Simulation summary

r2SCAN+D3(BJ) predicts that Br substituting for Te in Cu2HgSnTe4 (I-42m) (1 in 16) has a calculated energy gap between occupied and unoccupied states of 0.000 eV.
HSE06 predicts that tin replacing magnesium in SrMgIn2Al (I-4m2, tetragonal) (site fraction 1/5) has a substitution energy of 0.51 eV.
PET-MAD-S 1.6 (machine-learned potential) predicts that ordered ScTe0.75Se0.25 (C2/m, monoclinic) has a B0 of 69 GPa.
mBJ gives iridium replacing magnesium in chalcopyrite MgSiP2 (site fraction 1/10) a calculated widest band gap in the vicinity of the Fermi level of 0.639 eV and a calculated energy gap between occupied and unoccupied states of 0.000 eV. As measured, undoped MgSiP2 (chalcopyrite, I-42d) has a band gap of 2.03 eV.
LDA predicts that the (110) surface of CrRuIrGa (F-43m) (8.4 Å film) (remark: not the ground state) has a work function Φ of 4.93 eV.
HSE06 predicts that the (110) TaCo2Al surface (Fm-3m, cubic) (film thickness 8.3 Å) has a magnetization M of 0.50 Bohr magnetons per atom.
HSE06 predicts that Hf5MoN6 (P-62m, hexagonal) has an average DOS within approximately ±0.4 eV of the Fermi level of 0.252 states/eV per atom.
PBEsol predicts that W2IrRh (P4/mmm, tetragonal) has a lowest optical phonon frequency at Γ (imaginary shown as negative) of 116.0 1/cm.
r2SCAN+rVV10 gives a two-dimensional crystal of YGaI4 (C2/m, monoclinic) (1-layer) an ionization potential of 5.54 eV.
optB88-vdW predicts that Zr5Ru (C2/m, monoclinic) has an average DOS within approximately ±0.2 eV of the Fermi level of 1.225 states/eV per atom.
PBEsol predicts that the neutral carbon self-interstitial in Hf4GeC2S (P-6m2, hexagonal) (32 atoms per supercell) has an average DOS within approximately ±0.4 eV of the Fermi level of 0.245 states/eV per atom.
BEEF-vdW predicts that neutral barium on the zirconium site in BaZrSiO5 (C2/c, monoclinic) (32 atoms per supercell) has a total spin magnetic moment of the cell of 1.998 μ_B and a highest spin moment of any atom of 0.443 μ_B.
PBEsol predicts that Hf substituting for V in VPt3 (Pm-3m) (1 in 8) has an average DOS within approximately ±0.4 eV of the Fermi level of 0.969 states/eV per atom, a degree of spin polarisation around EF of 64.53 %, a total spin magnetic moment of the cell of 8.653 μ_B and a highest spin moment of any atom of 1.487 μ_B.
r²SCAN gives the neutral nickel self-interstitial in Y2Ni4ZnAs3 (P-4m2, tetragonal) (relative to the pure elements, supercell of 30 atoms) a formation enthalpy of 2.04 eV.
HSE03 gives RhNi4Al5 (P4/mmm, tetragonal) a calculated energy gap of 0.00 eV.
r²SCAN predicts that a (100) surface slab of Ti2Pd2In (approximately 11 Å thick, indexed in the unit cell of the ordered structure) (remark: doubtful: the cells may be in different spin or electronic states, so their differences needn't come from the stated change) has an average DOS within approximately ±0.2 eV of the Fermi level of 1.059 states/eV per atom.